DFT results

Q: What does Meep, on r²SCAN with the gap of HSE06 give for bismuth orthotantalate (BiTaO4) (Pnna)?
A: The efficiency of one zone of a flat lens at a wavelength of 365 nm is 83.1 %.

Task: estimate the DFT-r2SCAN result for the lanthanum bismuth oxide La4Bi2O (I4/mmm).
Answer: shear modulus G 29 GPa and Young's modulus E 76 GPa

Task: estimate the DFT-PBEsol result for discandium carbide (Sc2C) (P-3m1).
Answer: cell volume per atom 18 Å³ per atom

Task: estimate the DFT-PBEsol result for V2GaN (P63/mmc).
Answer: magnetic moment 0.0 Bohr magnetons per atom

Task: estimate the DFT-r2SCAN result for La5AuIn2 intermetallic (Pbam).
Answer: compression modulus 42 GPa

Q: What does DFT-r2SCAN give for the (010) surface of Ba3ZnO4 (Cmc21)?
A: The ionisation energy is 3.0 eV.

Task: estimate the HSE06+D3 result for Ag2CdSnSe2S2 (C2).
Answer: magnetic moment 0.0 Bohr magnetons per atom

Task: estimate the DFT-r2SCAN result for ordered Ge0.125Si0.875O2 (Immm).
Answer: compression modulus 302 GPa

Task: estimate the r²SCAN+rVV10 result for Zr5Sn4 (P63/mcm).
Answer: width of the hyperbolic energy window 0.00 eV, C* value in CIELAB colour space 5, L* 74, a* 4, b* 3 and smallest principal plasma frequency ħω_p 2.31 eV

Task: estimate the DFT-r2SCAN result for Nb5Ge3B (P63/mcm).
Answer: proportion of the positive part of the thermal expansion coefficient α at 300 K cancelled by phonons with Grüneisen parameter γ < 0, from the r2SCAN functional 0.00 %, mean linear thermal expansion coefficient at 300 K within the full quasi-harmonic approximation (r2SCAN) 7.8 ppm/K and thermal mismatch stress per kelvin on silicon (r2SCAN thermal expansion) 1.96 MPa/K

Task: estimate the DFT-r2SCAN result for the (010) surface of La2CoIrO6 (P21/c).
Answer: E_surf 1.4 J/m2

Task: estimate the r²SCAN+rVV10 result for the nickel vanadium telluride NiVTe2 (P-3m1) (wavelength: 1550, thickness: 10).
Answer: b* -1, C* value in CIELAB colour space 4, integrated solar absorptance A_sol of an optically flat surface 58 % and luminous transmittance in daylight (10 nm film) 41 %

Q: What does the bands' velocities (r²SCAN, with PBEsol's spin-orbit correction) give for the yttrium thorium nitride YThN2 (R-3m)?
A: The bare plasma frequency from the r2SCAN functional, after any correction for spin-orbit effects is 5.08 eV.

Task: estimate the r²SCAN+rVV10 result for HgCdTe2 (R3m).
Answer: ρ 6.80 g cm⁻³, decomposition energy (negative if stable) 4 meV atom⁻¹ and energy of cohesion 2.10 eV per atom

Task: estimate the r²SCAN+rVV10 result for the beryllium cadmium tin antimonide BeCdSn2Sb4 (I-42m) (remark: without scattering by electrons).
Answer: BTE-calculated LTC along the a axis at 300 K using r2SCAN 11.17 W m⁻¹ K⁻¹, phonon thermal conductivity along b at 300 K from r²SCAN Boltzmann transport calculations 11.17 W m⁻¹ K⁻¹, r2SCAN BTE lattice thermal conductivity along c at 300 K 9.63 W m⁻¹ K⁻¹, isotropic average of the lattice thermal conductivity tensor at 300 K without isotopic disorder (phonon Boltzmann equation, r2SCAN meta-GGA) 10.85 W m⁻¹ K⁻¹ and maximum directional lattice thermal conductivity at 300 K from the Boltzmann transport equation with r2SCAN 11.17 W m⁻¹ K⁻¹

Task: estimate the Boltzmann equation in r²SCAN result for GdBiO3 (R-3) (remark: without scattering by spins).
Answer: max-to-min anisotropy ratio of the phonon thermal conductivity at 300 K from r²SCAN BTE calculations 1.19, smallest principal value of the lattice thermal conductivity tensor at 300 K calculated with the r²SCAN functional 2.85 W m⁻¹ K⁻¹ and average lattice thermal conductivity at 300 K from the Boltzmann transport equation with r2SCAN 3.20 W m⁻¹ K⁻¹